First-principles data

Q: What does r2SCAN meta-GGA give for Ti at the Σ13 (510) symmetric tilt grain boundary about [001] in fcc Al (solute on the Al site 3.0 Å away from the interface plane, boundary area of 1.22 nm² per solute atom) (remark: this method missed its lab check; may depend on the cell's size)?
A: The impurity segregation energy with respect to the substitutional position in bulk Al (negative = attractive) is -0.03 eV.